DFT results

| crystal | case | method | remark | result |
|---|---|---|---|---|
| glassy InGaZnO4 | O atom (bonded to 1 In, 1 Ga and 2 Zn; 2.99 Å from the defect) at interstitial H (charge +1; as a hydroxyl; nearest metals Ga at 2.4 Å, Zn at 2.5 Å, Zn at 2.7 Å, Zn at 2.8 Å and Ga at 3.0 Å) | LAK on r2SCAN geometries | such values missed their lab check; a learned potential made the glass | quadrupole coupling C_Q of ¹⁷O -2.39 MHz |
| amorphous oxide of In and Zn in the atomic ratio 1:2 | O atom (bonded to 1 In and 2 Zn at 1.90 to 2.10 Å), sample 1, generated by quenching, no defect introduced | HSE06 on r2SCAN geometries | such values missed their lab check; a learned potential made the glass | quadrupole coupling C_Q of ¹⁷O 3.72 MHz |
| glassy In2O3 | O atom (bonded to 4 In at 2.12 to 2.42 Å), sample 3, generated by quenching, no defect introduced | r2SCAN with semicore states | such values missed their lab check; a learned potential made the glass; the sign means little, as η is near 1 | quadrupole coupling C_Q of ¹⁷O -2.16 MHz |
| amorphous indium gallium zinc oxide with an atomic ratio of In:Ga:Zn = 10:1:1 | O atom (bonded to 2 In and 1 Ga; 3.28 Å from the defect) at an O vacancy (charge 0; the missing O was bonded to 3 In; nearest metals In at 1.8 Å, In at 1.8 Å, In at 3.0 Å, In at 3.2 Å and In at 3.5 Å) | HSE06 on r2SCAN geometries | such values missed their lab check; a learned potential made the glass | quadrupole coupling C_Q of ¹⁷O 5.01 MHz |
| amorphous indium gallium zinc oxide with an atomic ratio of In:Ga:Zn = 2:3:1 | O atom (bonded to 2 Ga; 1.95 Å from the defect) at interstitial H (charge +1; as a hydroxyl; nearest metals Ga at 2.6 Å, Zn at 2.6 Å, Ga at 2.6 Å, Ga at 2.9 Å and Ga at 3.3 Å) | LAK on r2SCAN geometries | such values missed their lab check; a learned potential made the glass; the sign means little, as η is near 1 | quadrupole coupling C_Q of ¹⁷O -4.57 MHz |
| amorphous oxide of In and Ga in the atomic ratio 2:1 | O atom (bonded to 1 In and 2 Ga; 2.75 Å from the defect) at an O vacancy (charge +2; the missing O was bonded to 1 In and 2 Ga; nearest metals Ga at 2.3 Å, Ga at 2.4 Å, In at 2.4 Å, Ga at 3.1 Å and Ga at 3.1 Å) | HSE06 on r2SCAN geometries | such values missed their lab check; a learned potential made the glass; the structure isn't a minimum in HSE06; includes a lasting rearrangement of the glass | quadrupole coupling C_Q of ¹⁷O 6.38 MHz |
| amorphous In-Zn oxide (In:Zn = 5:1) | O atom (bonded to 4 In; 3.53 Å from the defect) at an O vacancy holding one H (charge +1; as H on metal; the missing O was bonded to 3 In; nearest metals In at 2.1 Å, In at 2.3 Å, In at 2.5 Å, In at 3.1 Å and In at 3.2 Å) | HSE06 on r2SCAN geometries | such values missed their lab check; a learned potential made the glass | quadrupole coupling C_Q of ¹⁷O 3.18 MHz |
| amorphous indium gallium zinc oxide with an atomic ratio of In:Ga:Zn = 2:2:1 | O atom (of a hydroxyl; neighbours Ga at 1.93 Å (which has 5 O), In at 2.19 Å (6 O); H at 1.001 Å; 1.0 Å from the defect) at interstitial H (charge -1; as a hydroxyl; nearest metals Ga at 2.3 Å, In at 2.5 Å, In at 2.7 Å, In at 2.9 Å and Zn at 3.2 Å) | HSE06 on r2SCAN geometries | such values missed their lab check; a learned potential made the glass; metals trap two of the electrons, and in HSE06 such forms are almost never as stable as charge +1 | quadrupole coupling C_Q of ¹⁷O 5.33 MHz; field-gradient asymmetry η 0.40 |
| amorphous indium gallium zinc oxide with an atomic ratio of In:Ga:Zn = 4:1:1 | O atom (bonded to 2 In and 1 Ga at 1.85 to 2.12 Å), sample 1, generated by quenching, no defect introduced | LAK on r2SCAN geometries | such values missed their lab check; a learned potential made the glass | quadrupole coupling C_Q of ¹⁷O 3.50 MHz |
| amorphous indium gallium zinc oxide with an atomic ratio of In:Ga:Zn = 2:1:2 | O atom (bonded to 2 In and 2 Zn; 3.17 Å from the defect) at an O vacancy holding one H (charge +1; as H on metal; the missing O was bonded to 2 In and 2 Zn; nearest metals Zn at 1.8 Å, Zn at 1.9 Å, In at 2.2 Å, In at 2.6 Å and Ga at 3.4 Å) | LAK on r2SCAN geometries | such values missed their lab check; a learned potential made the glass | quadrupole coupling C_Q of ¹⁷O 1.80 MHz |
| amorphous oxide of In and Ga in the atomic ratio 3:1 | O atom (bonded to 2 In and 1 Ga; to 2 In and 2 Ga without the defect; 2.07 Å from the defect) at an O vacancy (charge +2; the missing O was bonded to 3 In and 1 Ga; nearest metals In at 2.2 Å, Ga at 2.3 Å, In at 2.3 Å, In at 2.8 Å and Ga at 3.1 Å) | HSE06 on r2SCAN geometries | such values missed their lab check; a learned potential made the glass | quadrupole coupling C_Q of ¹⁷O 6.45 MHz |
| amorphous indium gallium zinc oxide with an atomic ratio of In:Ga:Zn = 1:1:2 | O atom (bonded to 1 In, 1 Ga and 2 Zn; to 1 In, 1 Ga and 1 Zn without the defect; 2.09 Å from the defect) at an O vacancy (charge +2; the missing O was bonded to 2 Ga and 1 Zn; nearest metals Ga at 1.7 Å, Zn at 1.9 Å, Ga at 1.9 Å, Zn at 3.3 Å and In at 3.3 Å) | r2SCAN | such values missed their lab check; a learned potential made the glass; the structure isn't a minimum in HSE06; includes a lasting rearrangement of the glass | quadrupole coupling C_Q of ¹⁷O 3.29 MHz; field-gradient asymmetry η 0.23 |
| amorphous indium gallium zinc oxide with an atomic ratio of In:Ga:Zn = 3:1:1 | O atom (bonded to 2 In and 1 Zn; 3.02 Å from the defect) at an O vacancy holding one H (charge -1; as H on metal; the missing O was bonded to 2 In and 1 Zn; nearest metals Ga at 1.1 Å, Zn at 1.8 Å, Zn at 2.0 Å, In at 3.3 Å and Zn at 3.4 Å) | LAK on r2SCAN geometries | such values missed their lab check; a learned potential made the glass; it may ionize in a larger cell; metals trap two of the electrons, and in HSE06 such forms are almost never as stable as charge +1; the sign means little, as η is near 1 | quadrupole coupling C_Q of ¹⁷O -4.53 MHz |
| amorphous oxide of In and Ga in the atomic ratio 1:1 | O atom (bonded to 3 In and 1 Ga; 2.66 Å from the defect) at an O vacancy (charge +2; the missing O was bonded to 3 In; nearest metals In at 1.9 Å, In at 2.3 Å, In at 2.4 Å, In at 3.1 Å and Ga at 3.2 Å) | HSE06 on r2SCAN geometries | such values missed their lab check; a learned potential made the glass | quadrupole coupling C_Q of ¹⁷O 1.50 MHz |
| amorphous oxide of Ga and Zn in the atomic ratio 1:1 | O atom (neighbours Ga at 1.89 Å (which has 4 O), Ga at 1.94 Å (4 O), Zn at 2.05 Å (5 O), Ga at 2.26 Å (5 O); 3.7 Å from the defect) at an O vacancy holding one H (charge +1; as H on metal; the missing O was bonded to 2 Ga and 2 Zn; nearest metals Zn at 1.6 Å, Zn at 1.9 Å, Ga at 3.1 Å, Zn at 3.1 Å and Ga at 3.2 Å) | HSE06 on r2SCAN geometries | such values missed their lab check; a learned potential made the glass; includes a lasting rearrangement of the glass | quadrupole coupling C_Q of ¹⁷O -4.05 MHz; field-gradient asymmetry η 0.28 |
| amorphous indium gallium zinc oxide with an atomic ratio of In:Ga:Zn = 5:1:6 | O atom (bonded to 3 In and 1 Zn at 2.01 to 2.38 Å), sample 1, generated by quenching, no defect introduced | HSE06 on r2SCAN geometries | such values missed their lab check; a learned potential made the glass | quadrupole coupling C_Q of ¹⁷O 4.42 MHz |